formula, symmetry, system, method, calculated band gap [eV]
RbHfBr₃, "P6₃/mmc, #194", -, r2SCAN+SOC, 0.00
wolframite-type manganese(II) molybdate, -, -, MS-PBEl, 0.58
YGaSnSi, "P4/mmm, #123", "(110) biaxial strain, ε = +2%", HISS, 0.00
SnPTe₃, "P2₁/m, #11", -, r²SCAN, 0.00